Computed values

## HfTi2N3Cl3 (space group #59)
r2SCAN results
theoretical density: 4.23 g/cm³
energy above the lowest-energy combination of other phases: 20 meV atom⁻¹
cohesive energy E_c: 5.68 eV/atom

## ReOs3B (space group P-3m1)
r2SCAN results
bulk modulus: 406 GPa

## CaUIr2Ge6 (space group P4mm)
PBE results
volume per atom: 20 Å³ per atom

## EuSiN2 (space group #14)
PBE results
theoretical density: 6.30 g/cm³
cohesive energy E_c: 5.41 eV/atom